Calculated properties

We ran LAK on r2SCAN geometries on an H atom (neighbours Ga at 1.59 Å (which has 3 O), In at 2.25 Å (4 O); nearest O at 2.66 and 2.77 Å) at an O vacancy holding one H (charge 0; as H on metal; the missing O was bonded to 2 In and 1 Ga; nearest metals Ga at 1.6 Å, In at 2.3 Å, In at 3.2 Å, Ga at 3.3 Å and In at 3.6 Å) in underdense amorphous InGaZnO₄ of density 4.75 g/cm³ (remark: a learned potential made the glass; this form is never the stable one in HSE06) and found that its site-projected s spin magnetisation (PAW sphere) is 0.002 electrons.